Simulation summary

Q: What does r²SCAN+U give for CrCoCuO4 (space group P4_122) (calculated at 300 K)?
A: The median free path (heat carriers) is 48 nm, the median speed (heat carriers) is 3.7 km/s and the median lifetime (heat carriers) is 14 ps.

Q: What does r2SCAN give for PdSr4O6 (space group R-3c) (calculated at 600 K)?
A: The median free path (heat carriers) is 9.1 nm, the median speed (heat carriers) is 2.8 km/s and the median lifetime (heat carriers) is 2.8 ps.